the reaction Ir(C2H4)2(Cp)* → Ir(cyclo[CCHCHCHCH])(C2H4)2* + H* on Ir(211) precovered with 7.7 O per nm² (1.82 nm² cell) was studied in r2SCAN+rVV10//rev-vdW-DF2 (remark: the same calculation in rev-vdW-DF2 missed its lab check on clean surfaces' barriers; it binds differently on the clean surface), where its difference in gas-referenced transition-state energy between the covered and clean surfaces (covered − clean) equals 2.95 eV.
Within RPBE//rev-vdW-DF2, the reaction Ru(C6H6)(tmm)* → Ru(cyclo[CCHCHCHCHCH])(tmm)* + H* on Ru(0001) precovered with 7.5 NH per nm² (1.59 nm² cell, tmm: trimethylenemethane) (remark: the layer has a lower arrangement that the search missed; the barrier may be too high, as the path starts above the reactants' lowest state) is found to have a difference in gas-referenced transition-state energy between the covered and clean surfaces (covered − clean) of 0.78 eV.
the reaction Mo((CH3)3CN)2(N(CH3)2)2* → Mo(CH3C(CH2)(CH3)N)((CH3)3CN)(N(CH3)2)2* + H* on Si-terminated tetragonal MoSi2(112) precovered with 4.8 Cl per nm² (1.65 nm² cell) was studied in r2SCAN+rVV10//rev-vdW-DF2 (remark: the same calculation in rev-vdW-DF2 missed its lab check on clean surfaces' barriers; the surface itself rearranges; the layer rearranges into a higher form than its reference, and a lower one may exist; it binds differently on the clean surface), where its difference in gas-referenced transition-state energy between the covered and clean surfaces (covered − clean) equals 1.71 eV.
Within rev-vdW-DF2, SiH3Cl(ad) → SiH2Cl(ad) + H(ad) on Co/Si-terminated CoSi(100) precovered with CO at 3.4 × 10¹⁴ cm⁻² (1.17 nm² cell) (remark: this method missed its lab check on clean surfaces' barriers; the clean surface's value is doubtful) is found to have a difference in gas-referenced transition-state energy between the covered and clean surfaces (covered − clean) of -0.13 eV.
Mo(PF3)6* → Mo(PF3)5* + PF3* on Mo(110) with 1.7 PF3/nm² preadsorbed (1.75 nm² cell) was studied in rev-vdW-DF2 (remark: this method missed its lab check on clean surfaces' barriers; a lower path, on which other bonds change too, may exist; only an estimate, as no saddle converged; the clean surface's value is doubtful), where its difference in gas-referenced transition-state energy between the covered and clean surfaces (covered − clean) equals 0.12 eV.
Within rev-vdW-DF2, Cl loss from SiCl4* to give SiCl3* and Cl* on the Si-terminated (10-12) facet of NbSi2 already carrying 13.7 Si adatoms per nm² (1.53 nm² cell) (remark: this method missed its lab check on clean surfaces' barriers; the layer has a lower arrangement that the search missed; it binds differently on the clean surface) is found to have a difference in gas-referenced transition-state energy between the covered and clean surfaces (covered − clean) of -0.14 eV.
Within RPBE//rev-vdW-DF2, the reaction (CH3)2NNH2* → N(CH3)2* + NH2* on Rh(111) precovered with 1.9 (MeCp) per nm² (1.57 nm² cell) (remark: the clean surface's cell may differ in width) is found to have a difference in gas-referenced transition-state energy between the covered and clean surfaces (covered − clean) of 0.73 eV.
Si2H6(a) → SiH3SiH2(a) + H(a) on Si-terminated TaSi2(10-12) predosed to a coverage of 6.5 I atoms/nm² (1.53 nm² cell) was studied in optB88-vdW//rev-vdW-DF2 (remark: the same calculation in rev-vdW-DF2 missed its lab check on clean surfaces' barriers; the surface itself rearranges; the layer rearranges into a higher form than its reference, and a lower one may exist; the search may have missed a lower arrangement of the layer; it binds differently on the clean surface; the clean surface's value is doubtful), where its difference in gas-referenced transition-state energy between the covered and clean surfaces (covered − clean) equals 1.94 eV.
the reaction TiCpCl3* → TiCl3* + (Cp)* on Al-terminated γ-TiAl(110) precovered with 6.6 H per nm² (1.37 nm² cell) was studied in optB88-vdW//rev-vdW-DF2 (remark: the same calculation in rev-vdW-DF2 missed its lab check on clean surfaces' barriers; counts from the reactant's rearranged layer; the top may be too high, as its layer is in a higher form than the reactant's; DFT didn't follow the whole path; it binds differently on the clean surface; the clean surface's value is doubtful), where its difference in gas-referenced transition-state energy between the covered and clean surfaces (covered − clean) equals -0.90 eV.
the reaction Si2H6* + Br* → SiH3SiH2* + HBr* on Si-terminated Mo3Si(110) precovered with 7.4 Br per nm² (1.35 nm² cell) was studied in r2SCAN+rVV10//rev-vdW-DF2 (remark: the same calculation in rev-vdW-DF2 missed its lab check on clean surfaces' barriers; the layer rearranges into a higher form than its reference, and a lower one may exist; the barrier may be too low, as DFT didn't follow the whole path; it binds differently on the clean surface), where its difference in gas-referenced transition-state energy between the covered and clean surfaces (covered − clean) equals 3.04 eV.
Within optB88-vdW//rev-vdW-DF2, the reaction SiH3CH3* → CH3* + SiH3* on Si-terminated MnP-type RhSi(011) (axes b < a < c) precovered with 4.4 PF3 per nm² (1.58 nm² cell) (remark: the same calculation in rev-vdW-DF2 missed its lab check on clean surfaces' barriers; only an estimate, as no saddle converged; it binds differently on the clean surface) is found to have a difference in gas-referenced transition-state energy between the covered and clean surfaces (covered − clean) of 0.69 eV.
Within rev-vdW-DF2, the reaction Ni(tmeda)Cl2* + Si* → Ni(tmeda)Cl* + SiCl* on Ni/Si-terminated NiSi(111) precovered with 2.6 Si per nm² (1.54 nm² cell, tmeda: tetramethylethylenediamine) (remark: this method missed its lab check on clean surfaces' barriers; the clean surface's cell may differ in width; the clean surface's value is doubtful; further bonds break past the saddle; it binds differently on the clean surface) is found to have a difference in gas-referenced transition-state energy between the covered and clean surfaces (covered − clean) of 0.16 eV.